Calculated properties

compound & symmetry & case & theory & remark & result \\
\hline
CdSr2IrO5 & Immm & - & DFT (PBEsol) & - & formation energy -1.66 eV/atom \\
Pb$_{2}$CaS$_{3}$ & P$\bar{3}$m1 & - & HISS & - & volume 25.4 Å³/atom \\
PdCuSn4 & P4/mmm & +1.5% uniaxial strain along [001], other dimensions held & DFT (r2SCAN) & - & mean distance to the nearest neighbour 2.802 Å; shortest distance from Pd to its first shell of neighbours 2.817 Å; longest distance from Pd to its first shell of neighbours 2.817 Å \\
VSr$_{2}$S$_{4}$ & I4/mmm & - & DFT (PBEsol) & - & magnetic moment 0.10 μB/atom \\
C$_{22}$H$_{18}$O$_{2}$ & P$\bar{1}$ & pressurized to 3 GPa & r2SCAN+D3(BJ) & doubtful & electron effective mass 4.48 m_e \\
Pb$_{2}$VLiO$_{6}$ & R3 & - & MS-B86bl & doubtful: it includes the strain energy of another functional's geometry & formation energy -1.45 eV/atom \\
Ta2Se & P4/nmm & -1% biaxial strain in the (001) plane & rVV10 & - & density of states within about 0.2 eV of the Fermi level 0.742 states/eV per atom; energy relative to the unstrained cell 3.726 meV/atom; mean in-plane stress, positive in tension -2.933 GPa \\
V$_{2}$Hf$_{2}$SiGe & Fmm2 & - & MS1 & - & density of states within about 0.4 eV of the Fermi level 0.537 states/eV per atom \\
CdSrRb$_{2}$P$_{2}$ & P$\bar{4}$m2 & - & hybrid DFT (HSE06) & - & density 3.778 g/cm³; mean distance to the nearest neighbour 3.108 Å; lattice constant a 4.875 Å; lattice constant c 8.007 Å; mean distance from the P site to its 4 nearest neighbours 2.900 Å \\
PbIrSr & P4/nmm & pressurized to 4 GPa & DFT (LDA) & - & density of states within about 0.2 eV of the Fermi level 0.563 states/eV per atom \\
Sc$_{2}$AsTe & R$\bar{3}$m & +3% [11$\bar{2}$0] uniaxial strain & CHGNet 0.3.0 (machine-learned potential) & - & energy relative to the unstrained cell 2.183 meV/atom; uniaxial stress, positive in tension 0.967 GPa \\
Pd2Al3 & P63/mmc & - & DFT (r2SCAN) & doubtful: the cell is unstable against strain in DFT & elastic constant C11 96.64 GPa; elastic constant C12 132.9 GPa; elastic constant C13 111.8 GPa; elastic constant C33 165.7 GPa; elastic constant C44 59.32 GPa \\
TiTaSi$_{4}$ & P2/c & under biaxial strain of -0.75% in the (100) plane & PET-OMat-S (machine-learned potential) & - & volume 14.3 Å³/atom \\
Ta$_{2}$AgNaN$_{4}$ & P1 & pressurized to 8 GPa & CHGNet 0.3.0 (machine-learned potential) & - & volume 14.2 Å³/atom \\
A15 IrNb$_{3}$ & - & under biaxial strain of +2.4% in the (111) plane & rMS-RPBEl & - & density of states within about 0.2 eV of the Fermi level 0.654 states/eV per atom; energy relative to the unstrained cell 18.91 meV/atom; mean in-plane stress, positive in tension 7.526 GPa \\
GaGeTe$_{3}$ & P$\bar{3}$1m & - & vdW-DF2 & doubtful: it includes the strain energy of another functional's geometry & formation energy 0.03 eV/atom \\